Calculated properties

crystal, space group, system, method, remark, result, measured
cubic TaMg₃N₃F, "Pm-3m, No. 221", -, DFT-r2SCAN, -, density 6.45 g/cm³; energy above competing phases 94 meV/atom; cohesive energy 5.16 eV/atom; states at Fermi level 0.13 per eV per atom, -
orthorhombic hafnium disilicide (HfSi₂), "Fddd, No. 70", start: r²SCAN, G0W0@r2SCAN, -, lifetime of electrons at 2 eV by G0W0 15.6 fs; inelastic mean free path of electrons at 2 eV by G0W0 10.0 nm; lifetime of holes at 2 eV by G0W0 10.2 fs; inelastic mean free path of holes at 2 eV by G0W0 4.7 nm; inelastic mean free path of electrons at 5 eV by G0W0 1.8 nm, -
gallosilicate bromide sodalite (Ga₃Na₄Si₃O₁₂Br), -, -, DFT-r2SCAN, -, net magnetic moment 0.0 μB/atom, -
trigonal Na₁₂Sr₂CaC₉N₁₈, "P-3m1, No. 164", -, DFT-HSE06, -, calculated band gap 4.4 eV, -
In4AsP3, I-42m, (102) surface, r2SCAN+rVV10, -, ionization energy 5.3 eV, -
rhombohedral Pt₄Ge₃SiTe₄, "R3, No. 146", (11-20) face, r2SCAN+rVV10, may be polar, surface energy 1.3 J/m2, -
monoclinic Rh₂Zr₃Y₂, "C2/c, No. 15", -, DFT-r2SCAN, -, shear modulus 23 GPa; Young's modulus 62 GPa, -
rhombohedral AlTi₂C, "R-3m, No. 166", spin-orbit: if heavy, "phonons alone in r2SCAN, at 300 K", -, "phonon-limited resistivity at 300 K in r2SCAN, with any correction for spin-orbit coupling 14.45 μΩ cm; mean free path of electrons at 300 K in r2SCAN, with any correction for spin-orbit coupling 12.9 nm", -
HgS, P3121, wavelength: 193, HSE06 with independent particles, -, absorption coefficient at 193 nm on HSE06's bands 107.78 per μm; electronic permittivity by independent particles on HSE06's bands 5.62; Abbe number on HSE06's bands 13.1, "electronic permittivity = 7.9 (α, along c)"
hexagonal CuHf₅Sb₃, "P6₃/mcm, No. 193", -, DFT-r2SCAN, -, volume 20 Å³/atom, -
Nd3ScBi5, P63/mcm, (21-30) surface, r2SCAN+rVV10, -, work function 3.7 eV, -
Cs5InPb8, R-3m, -, r2SCAN+rVV10, -, formation energy -0.3 eV/atom, -
trigonal SnMgBi₂SeS₄, "P3m1, No. 156", -, "Meep, on r2SCAN with the gap of HSE06", -, wire-grid extinction ratio at 365 nm 50.2 dB; wire-grid transmittance at 365 nm 54 %, -
Cs2Li2HfO4, Cmce, (001) surface, DFT-r2SCAN, -, surface energy 0.4 J/m2, -
monoclinic Cr₃FeTb₄O₁₂, "P2₁/c, No. 14", -, r2SCAN+rVV10, 4f moments left out, net magnetic moment 0.0 μB/atom, -
LiInGa2, P4/mmm, -, DFT-r2SCAN, -, bulk modulus 49 GPa, -
rhombohedral PbSr₄Te₅, "R-3m, No. 166", -, DFT-HSE06, -, calculated least direct gap 2.35 eV; calculated band gap with spin-orbit coupling 1.56 eV, -
Ca2Y3N4, R-3m, -, DFT-PBEsol, -, density 4.36 g/cm³; energy above competing phases 9 meV/atom; states at Fermi level 0.11 per eV per atom, -
orthorhombic Cu₃SeS₂, "Imm2, No. 44", -, DFT-r2SCAN, -, formation energy -0.2 eV/atom, -
hexagonal lithium peroxide (Li₂O₂), "P-6, No. 174", -, "HSE06, on the structure from r2SCAN", -, electronic permittivity in HSE06 2.69, -
orthorhombic Mn₅Ca₂Ba₇O₂₀, "Amm2, No. 38", -, r2SCAN+U, -, density 5.40 g/cm³; energy above competing phases -8 meV/atom, -
hexagonal ScHS, "P-6m2, No. 187", -, DFT-r2SCAN, -, volume 12 Å³/atom, -
monoclinic TaCuSr₂O₆, "C2/m, No. 12", -, an independent-particle absorption spectrum (r2SCAN+U), -, limiting solar efficiency of a film 100 nm thick 27.8 %, -
Ni2Cr2Ge2O9, P-3c1, -, r2SCAN+U, -, shear modulus 117 GPa; Young's modulus 300 GPa, -